Calculated properties

Formula & Case & Method & Remark & a_iso(¹¹⁵In) [MHz] & Weakest principal hyperfine coupling to the indium-115 nucleus [MHz] & ¹¹⁵In HFCC (intermediate-magnitude principal component) [MHz] & ¹¹⁵In hyperfine coupling tensor principal component (largest in magnitude) [MHz] \\
\hline
amorphous form of InGaZnO4 & In atom (neighbours O at 2.10, 2.11, 2.15, 2.20 and 2.27 Å; nearest metal Zn at 3.03 Å; 4.53 Å from the defect) at an O vacancy (charge +1; the missing O was bonded to 2 Ga and 1 Zn; nearest metals Ga at 1.7 Å, Zn at 1.9 Å, In at 2.8 Å, Ga at 2.8 Å and In at 3.4 Å) & LAK on r²SCAN geometries & not checked against measurements; a learned potential made the glass; the isotropic part lacks core polarization; this form is never the stable one in HSE06 & 105 & 101 & 102 & 111 \\